DFT results

Compound	Symmetry	Method	Result
Cu3Cl4	I-42m	r2SCAN	net magnetic moment μ 0.14 μ_B/atom
Na2BH4	P2_1/m	PBEsol	resistivity ρ at 300 K 69.0 uOhm cm
EuSn2Cl6	P-62m	r²SCAN+rVV10, calibrated	isomer shift δ(¹¹⁹Sn) 4.33 mm/s
La2RuH4	I4/mmm	r2SCAN	mean atomic volume 13.6 Å3/atom
Ba3Co(CN)3	P6_3/m	r2SCAN	lattice contribution to the thermal conductivity at 300 K (directional average, single isotope per element, r2SCAN + BTE) 2.82 W/m-K; 4-phonon to total scattering rate ratio for heat-carrying modes (phonon BTE, r2SCAN, 300 K) 15 %
Na4WMo3O14	Cmc21	r²SCAN+rVV10	largest Brillouin scattering figure of merit n⁷p²/ρv 302.3 10⁻⁹ m² s/kg; dn_avg/dP 11.67 10⁻³ per GPa; largest stress-optical coefficient 7.5 per TPa; maximum M_2 (longitudinal acoustic mode) 8.78 10⁻¹⁵ s³/kg
NaBaLaCl6	P3	r2SCAN	static dielectric constant κ 9.4
K2Sn2Si2O7	P-3m1	r2SCAN	mean atomic volume 15.7 Å3/atom
Pd4HgIn3	Im-3m	r²SCAN, from the optical spectrum	intraband plasma frequency 7.38 eV
MnCoAs2	P-3m1	r2SCAN	ρ 7.09 g/cm3; E_hull (compound itself excluded from the hull) 3 meV per atom; atomization energy per atom 3.76 eV per atom; DOS at the Fermi level 0.32 per eV per atom
RePt4	I4/m	r2SCAN	heat of formation -0.11 eV per atom
LiBe2F5	C2/c	r²SCAN+rVV10	static dielectric constant κ 4.0